Simulation summary

ordered Ge1.5Si1.5N4 (C2, No. 5) / PBEsol / shortest N–neighbor distance in the first coordination shell 1.736 Å / maximum first-shell bond length around nitrogen 1.873 Å
MgGeN2 (P3m1, No. 156), at 8 GPa / PBEsol (remark: doubtful) / shortest N–neighbor distance in the first coordination shell 1.744 Å
ordered Sc0.8In0.2N (C2/m, No. 12) / PBE / shortest N–neighbor distance in the first coordination shell 2.211 Å / maximum first-shell bond length around nitrogen 2.341 Å
SnMgGe2N4 (Cm, No. 8) / PBEsol / shortest N–neighbor distance in the first coordination shell 1.814 Å / maximum first-shell bond length around nitrogen 2.059 Å
ordered Hf0.2Zr0.6Ti0.2N (Cm, No. 8) / PBEsol / shortest N–neighbor distance in the first coordination shell 2.165 Å / maximum first-shell bond length around nitrogen 2.330 Å
Y2Sc3N5 (C2/m) / PBEsol / shortest N–neighbor distance in the first coordination shell 2.244 Å / maximum first-shell bond length around nitrogen 2.402 Å
Al2AsN (Cm, No. 8) / r2SCAN / shortest N–neighbor distance in the first coordination shell 1.886 Å / maximum first-shell bond length around nitrogen 2.058 Å
Zn2BiNbN4 (Pm, No. 6) / PBEsol (remark: doubtful) / shortest N–neighbor distance in the first coordination shell 1.814 Å
YSc2InN4 (P2/m, No. 10) / PBEsol / shortest N–neighbor distance in the first coordination shell 2.232 Å / maximum first-shell bond length around nitrogen 2.397 Å
Sc3Al2N5 (C2/m) / r2SCAN / shortest N–neighbor distance in the first coordination shell 2.068 Å / maximum first-shell bond length around nitrogen 2.306 Å
ZnGeN2 (R3m, No. 160), at 10 GPa / PBEsol (remark: doubtful) / shortest N–neighbor distance in the first coordination shell 1.760 Å